rev-vdW-DF2 gives the band of the Si-O stretch of O bonded to Si and Zr (one mode per cell) at the reacting site before the step Zr-O-H* + Hf(NMe2)4 → Zr-O-Hf(NMe2)3* + HNMe2 (earlier: ZrCl4 binds at O-H and loses Cl as HCl, then H2O replaces the grafted group's Cl with OH, releasing HCl (three times)) on α-cristobalite SiO2(101) with a single-silanol density of 4.9 nm⁻² (1.6 nm² surface cell) a d_avg of the bonds involved in the stretching mode of 1.622 Å.